Computed values

crystal	space group	theory	result
orthorhombic CoMo2B2	Immm, no. 71	r2SCAN meta-GGA	states at the Fermi level per eV per atom of its element (Mo 4d) 0.62; states at the Fermi level per eV per atom of its element (Co 3d) 1.09; states at the Fermi level per eV per atom of its element (B 2p) 0.094
orthorhombic Zn5Pd6Ca	Cmmm, no. 65	r2SCAN meta-GGA	states at the Fermi level per eV per atom of its element (Ca 3d) 0.22; states at the Fermi level per eV per atom of its element (Pd 4d) 0.10; states at the Fermi level per eV per atom of its element (Zn 3d) 0.006
rhombohedral Au3PdMg4	R-3m, no. 166	r2SCAN meta-GGA	states at the Fermi level per eV per atom of its element (Pd 4d) 0.12; states at the Fermi level per eV per atom of its element (Au 5d) 0.040
triclinic In2Co2Y5	P-1, no. 2	r2SCAN meta-GGA	states at the Fermi level per eV per atom of its element (Y 4d) 0.49; states at the Fermi level per eV per atom of its element (Co 3d) 0.45; states at the Fermi level per eV per atom of its element (In 5s) 0.021; states at the Fermi level per eV per atom of its element (In 5p) 0.33
hexagonal Zr3SrN4	P63/mmc, no. 194	r2SCAN meta-GGA	states at the Fermi level per eV per atom of its element (Sr 4d) 0.18; states at the Fermi level per eV per atom of its element (Zr 4d) 0.39; states at the Fermi level per eV per atom of its element (N 2p) 0.071
hexagonal SnGaCu6	P-6m2, no. 187	r2SCAN meta-GGA	states at the Fermi level per eV per atom of its element (Cu 3d) 0.11; states at the Fermi level per eV per atom of its element (Ga 4s) 0.087; states at the Fermi level per eV per atom of its element (Ga 4p) 0.51; states at the Fermi level per eV per atom of its element (Sn 5s) 0.082; states at the Fermi level per eV per atom of its element (Sn 5p) 0.45
La6BiSb3As2	C2/m	r2SCAN+rVV10	states at the Fermi level per eV per atom of its element (As 4s) 0.00; states at the Fermi level per eV per atom of its element (As 4p) 0.033
tetragonal SnHf5Ge2	I4/mcm, no. 140	r2SCAN meta-GGA	states at the Fermi level per eV per atom of its element (Hf 5d) 1.11; states at the Fermi level per eV per atom of its element (Sn 5s) 0.015; states at the Fermi level per eV per atom of its element (Sn 5p) 0.12; states at the Fermi level per eV per atom of its element (Ge 4s) 0.012; states at the Fermi level per eV per atom of its element (Ge 4p) 0.21